Calculated properties

Task: estimate the ωB97M-V//ωB97X-D3(BJ) result for Co(CH2CHCH2)(CO)3 + HCOOH → Co(HCOO)(CO)3 + CH3CHCH2 (gas-phase protonolysis) (remark: this method missed its lab check on transition metals' reaction enthalpies).
Answer: reaction enthalpy ΔHr (298 K) -46.4 kJ mol⁻¹, ΔG_rxn (100 °C, 1 bar) -70.0 kJ mol⁻¹, ΔG_rxn (200 °C, 1 bar) -75.8 kJ mol⁻¹, ΔG_rxn (300 °C, 1 bar) -81.6 kJ mol⁻¹ and ΔG_rxn (400 °C, 1 bar) -87.3 kJ mol⁻¹

Q: What does r2SCAN+rVV10//PBE0-D3(BJ) give for the gas-phase reaction Nb((CH3)3CN)(N(CH3)2)3 → Nb((CH3)3CN)(N(CH3)2)2 + N(CH3)2 (remark: not checked against measurements)?
A: The heat of reaction, ΔH, at 298 K is 328.5 kJ mol⁻¹.

Q: What does PBE0-D3(BJ) give for the gas-phase reaction CH3C(CH3)2CH3 → CH3C(CH2)(CH3)CH3 + H (remark: not checked against measurements)?
A: The heat of reaction, ΔH, at 298 K is 413.7 kJ mol⁻¹ and the entropy change of the reaction at 298 K and 1 bar is 149 J/(mol K).

Q: What does optB88-vdW//PBE0-D3(BJ) give for the gas-phase reaction CH3CHNC(CH3)NC(CH2)CH3 → CH3CHNCNC(CH2)CH3 + CH3 (remark: not checked against measurements)?
A: The heat of reaction, ΔH, at 298 K is 303.5 kJ mol⁻¹.

Q: What does PBE0-D3(BJ)//ωB97X-D3(BJ) give for the gas-phase insertion Ti(CH3)Cl3 + SiH2 → Ti(SiH2Cl)(CH3)Cl2 (remark: the same calculation in ωB97M-V missed its lab check on transition metals' reaction enthalpies)?
A: The reaction enthalpy ΔHr (298 K) is -145.8 kJ mol⁻¹.

Q: What does CCSD(T)//PBE0-D3(BJ) give for the gas-phase reaction cyclo[CH2CH2CH2CH2CHCH] → cyclo[CH2CH2CH2CHCHCH] + H (remark: not checked against measurements)?
A: The heat of reaction, ΔH, at 298 K is 350.7 kJ mol⁻¹.

Q: What does CCSD(T)//PBE0-D3(BJ) give for the gas-phase reaction cyclo[C(CH2CH3)(SiCl3)CHCHCHCH] → cyclo[C(SiCl3)CHCHCHCH] + C2H5?
A: The heat of reaction, ΔH, at 298 K is 298.1 kJ mol⁻¹.

Task: estimate the CCSD(T)//ωB97X-D3(BJ) result for the gas-phase abstraction HfF4 + CH3 → HfF3 + CH3F (remark: the same calculation in ωB97M-V missed its lab check on transition metals' reaction enthalpies; strong spin-orbit coupling is left out).
Answer: reaction enthalpy ΔHr (298 K) 209.4 kJ mol⁻¹

Task: estimate the r2SCAN-D4//ωB97X-D3(BJ) result for the gas-phase oxidative addition Pt(CH2CHCH2)2 + H2 → PtH2(CH2CHCH2)2 (remark: the same calculation in ωB97M-V missed its lab check on transition metals' reaction enthalpies).
Answer: reaction enthalpy ΔHr (298 K) 22.0 kJ mol⁻¹

Task: estimate the CCSD(T)//ωB97X-D3(BJ) result for the gas-phase abstraction CuCl + CH3 → Cu + CH3Cl (remark: the same calculation in ωB97M-V missed its lab check on transition metals' reaction enthalpies).
Answer: reaction enthalpy ΔHr (298 K) 22.1 kJ mol⁻¹

Q: What does ωB97M-V//ωB97X-D3(BJ) give for the gas-phase reaction HfCp2Cl2 + Si(OH)2(OSiH3)2 → Hf(OSi(OH)(OSiH3)2)Cp2Cl + HCl (second reactant: a molecular model of a geminal silanol; surface modeled: silica) (remark: not checked against measurements)?
A: The reaction enthalpy ΔHr (298 K) is -6.4 kJ mol⁻¹, the ΔG_rxn (100 °C, 1 bar) is 16.9 kJ mol⁻¹, the ΔG_rxn (200 °C, 1 bar) is 23.9 kJ mol⁻¹, the ΔG_rxn (300 °C, 1 bar) is 31.0 kJ mol⁻¹ and the ΔG_rxn (400 °C, 1 bar) is 38.1 kJ mol⁻¹.

Task: estimate the ωB97M-V//ωB97X-D3(BJ) result for the gas-phase abstraction SiH4 + OH → SiH3 + H2O.
Answer: reaction enthalpy ΔHr (298 K) -102.6 kJ mol⁻¹, ΔG_rxn (100 °C, 1 bar) -109.1 kJ mol⁻¹, ΔG_rxn (200 °C, 1 bar) -110.9 kJ mol⁻¹, ΔG_rxn (300 °C, 1 bar) -112.6 kJ mol⁻¹ and ΔG_rxn (400 °C, 1 bar) -114.2 kJ mol⁻¹